First-principles data

## reaction MoO(PhEt)* → MoO* + PhEt* on Mo(111), PhEt: ethylbenzene
optB88-vdW//rev-vdW-DF2 results
remark: the same calculation in rev-vdW-DF2 missed its lab check
activation barrier from the adsorbed reactant: 0.72 eV

## ligand dissociation over Si-terminated TaSi₂(101̄2) (*Ta(N(CH₃)₂) → *Ta + *N(CH₃)₂)
RPBE//rev-vdW-DF2 results
remark: the surface itself rearranges
activation barrier from the adsorbed reactant: 1.41 eV

## the reaction cyclo[CH2CH2CH2CH2CH2]* → cyclo[CH2CH2CH2CH2CH]* + H* on N/Ti-terminated TiN(100)
rev-vdW-DF2 results
remark: this method missed its lab check
activation barrier from the adsorbed reactant: 1.38 eV
energy of the transition state relative to the gas-phase reactant: 0.92 eV

## reaction Ru(cymene)(tmm)* → Ru(cyclo[C(CH(CH3)2)CHCHC(CH2)CHCH])(tmm)* + H* on Ru(0001) precovered with 10.1 H per nm², 1.59 nm² cell, cymene: p-cymene, tmm: trimethylenemethane
r²SCAN+rVV10//rev-vdW-DF2 results
remark: the same calculation in rev-vdW-DF2 missed its lab check on clean surfaces' barriers; the search may have missed a lower arrangement of the layer
activation barrier from the adsorbed reactant: 0.18 eV
energy of the transition state less that on the clean surface, both relative to the gas: 0.46 eV

## decomposition of adsorbed SiH₂OC(CF₃)(CHC(CF₃)(O)) to adsorbed hfac and SiH₂ on Rh(211), hfac: hexafluoroacetylacetonate
r²SCAN+rVV10//rev-vdW-DF2 results
remark: the same calculation in rev-vdW-DF2 missed its lab check; the slab's lower magnetic state isn't used; further bonds break past the saddle
activation barrier from the adsorbed reactant: 0.16 eV

## CH₃CHOH* dissociation to CH₃CHO* + H* at the (111) surface of iridium
rev-vdW-DF2 results
remark: this method missed its lab check
activation barrier from the adsorbed reactant: 0.68 eV

## dissociation of adsorbed N(CH₃)₃ into adsorbed CH₃N(CH₂)CH₃ and H on the Al/Co-terminated CoAl(110) surface
rev-vdW-DF2 results
remark: this method missed its lab check
activation barrier from the adsorbed reactant: 0.56 eV
energy of the transition state relative to the gas-phase reactant: -0.37 eV

## CCHCO* → CHC* + CO* on Ni(111)
optB88-vdW//rev-vdW-DF2 results
remark: the same calculation in rev-vdW-DF2 missed its lab check
activation barrier from the adsorbed reactant: 0.50 eV